According to transition-state theory on r2SCAN+rVV10, Si2H6 adsorbed on dried amorphous SiO$_2$ surface exposing strained Si sites (free OH density 1.4 nm⁻²) (1.45 nm² cell, gas at 10 Pa) (remark: not checked against measurements; a lower, reacted state exists; one patch of a glass that a learned potential made; the slab has a lower form) has a log10 of the equilibrium fractional coverage by the intact molecule, ignoring reactions (250 °C) of -7.4.
At the transition-state theory on r2SCAN+rVV10 level, (cyclopentadienyl)tris(dimethylamido)hafnium adsorbed on a full inhibitor layer of N,N-dimethylaniline (bound by PhNMe2 → C8H10N* + ½ H2; 2.0 per nm²) on clean W(110) (1.48 nm² cell, gas at 10 Pa) (remark: not checked against measurements; with estimated vibrations) shows a log10 of the equilibrium fractional coverage by the intact molecule, ignoring reactions (250 °C) of -7.1.
At the transition-state theory on rev-vdW-DF2//r2SCAN+rVV10 level, trimethylaluminium adsorbed on bare Ru(0001) (1.01 nm² cell, gas at 10 Pa) (remark: this method missed its lab check on desorption) shows a log10 of the equilibrium fractional coverage by the intact molecule, ignoring reactions (250 °C) of 0.0.
According to transition-state theory on optB88-vdW//r2SCAN+rVV10, MoO2Cl2 adsorbed on a full inhibitor layer of 1,2,4-triazole (bound by triazole + OH* → C2H2N3* + H2O; 2.7 per nm²) on non-crystalline Al$_2$O$_3$ with 7.2 surface OH groups per square nanometer (1.11 nm² cell, gas at 10 Pa) (remark: not checked against measurements; one patch of a glass that a learned potential made; the slab has a lower form; with estimated vibrations) has a log10 of the equilibrium fractional coverage by the intact molecule, ignoring reactions (400 °C) of -4.0.
At the transition-state theory on rev-vdW-DF2//r2SCAN+rVV10 level, H2O adsorbed on a full inhibitor layer of ethanol (bound by EtOH + OH* → C2H5O* + H2O; 5.9 per nm²) on non-crystalline HfO$_2$ with 6.7 surface OH groups per square nanometer (1.19 nm² cell, gas at 10 Pa) (remark: r2SCAN+rVV10 missed its lab check on layers' densities and losses; one patch of a glass that a learned potential made; the reference surface relaxed to a lower form) shows a log10 of the equilibrium fractional coverage by the intact molecule, ignoring reactions (250 °C) of -3.5.
At the transition-state theory on rev-vdW-DF2//r2SCAN+rVV10 level, (cyclopentadienyl)trimethoxohafnium adsorbed on a full inhibitor layer of acetic acid (bound by AcOH + NH2* → C2H3O2* + NH3; 4.3 per nm²), less one molecule per cell, on amorphous Si$_3$N$_4$, surface groups: 4.3 NH$_2$/nm² + 4.3 NH/nm² (1.16 nm² cell, gas at 10 Pa) (remark: not checked against measurements; one patch of a glass that a learned potential made; the slab has a lower form; with estimated vibrations) shows a log10 of the equilibrium fractional coverage by the intact molecule, ignoring reactions (250 °C) of -7.1.
According to transition-state theory on r2SCAN+rVV10, H2 adsorbed on a full inhibitor layer of benzenethiol (bound by PhSH → C6H5* + S* + ½ H2; 2.0 per nm²) on clean Mo(110) (1.54 nm² cell, gas at 10 Pa) (remark: this method missed its lab check on layers' densities and losses) has a log10 of the equilibrium fractional coverage by the intact molecule, ignoring reactions (250 °C) of -7.6.
At the transition-state theory on rev-vdW-DF2//r2SCAN+rVV10 level, H2 adsorbed on TiN(111) fully covered by NH groups sitting where the next N atoms would be (0.93 nm² cell, gas at 10 Pa) (remark: not checked against measurements) shows a log10 of the equilibrium fractional coverage by the intact molecule, ignoring reactions (250 °C) of -7.8.